Computed values

compound	space group	case	method	remark	result
LuAuAl	#189	at the r2SCAN equilibrium geometry	r2SCAN + SOC + Boltzmann transport with a constant mean free path	the same calculation in r2SCAN missed its lab check; so anisotropic that a polycrystal's value can lie far from the mean	apparent carrier density from the size of the mean Hall coefficient at 295 K 1.43 ×10²² cm⁻³; Hall mobility at 295 K per nm of mean free path 2.37 cm²/(V s)
substrate-free HfO2 film with a thickness of 8 cation layers, cut parallel to the (101) plane of the polar Pca21 crystal	-	polar axis [001], O → N on the + face and O → F on the − face, 1 each per 36 Å²	r2SCAN+rVV10	not checked against measurements	mean bond length in cation layer 1 (counted from the polarization's positive face) 2.046 Å; mean bond length in cation layer 2 (counted from the polarization's positive face) 2.122 Å; mean bond length in cation layer 3 (counted from the polarization's positive face) 2.142 Å; mean bond length in cation layer 4 (counted from the polarization's positive face) 2.129 Å; mean bond length in cation layer 5 (counted from the polarization's positive face) 2.127 Å; mean bond length in cation layer 6 (counted from the polarization's positive face) 2.129 Å
gaseous WF2(NH2)	-	name: amidodifluorotungsten	binary-encounter-Bethe (BEB) theory on Hartree-Fock orbitals with an ωB97M-V threshold	not checked against measurements; Hartree-Fock's electronic state may differ from DFT's; a ground state's spin is unsure	electron-impact ionization rate coefficient (Maxwellian electrons, kT = 2 eV) 3.6e-16 m³/s; electron-impact ionization rate coefficient (Maxwellian electrons, kT = 3 eV) 2.2e-15 m³/s; electron-impact ionization rate coefficient (Maxwellian electrons, kT = 5 eV) 1.2e-14 m³/s; electron-impact ionization rate coefficient (Maxwellian electrons, kT = 10 eV) 5.8e-14 m³/s
initially bare Mo(100), after adsorbing 7.6 F per nm²	-	removal of one surface atom as Mo(g), 0.79 nm² cell	RPBE//r2SCAN+rVV10	not checked against measurements; an upper bound; r2SCAN+rVV10's magnetism here may be an artefact	removal energy (at the easiest site found, with any ligands taken from the surface) 5.77 eV